Computed values

Sc6InN7 in R-3m, at 4 GPa by GGA-PBEsol -> lattice parameter along the a axis 3.169 angstrom, c 54.01 angstrom, density 5.119 g cm⁻³, mean nearest-neighbor separation 2.228 angstrom, shortest bond length from Sc to its first coordination sphere 2.206 angstrom, longest Sc bond length in the first coordination shell 2.235 angstrom
ordered In0.5Ga0.5P0.5Sb0.5 in R3m, no. 160, under uniaxial strain of +1.5% in the [0001] direction by GGA-PBEsol -> lattice parameter along the a axis 4.195 angstrom, c 21.45 angstrom, density 5.142 g cm⁻³, mean nearest-neighbor separation 2.560 angstrom, shortest bond length from In to its first coordination sphere 2.548 angstrom, longest In bond length in the first coordination shell 2.734 angstrom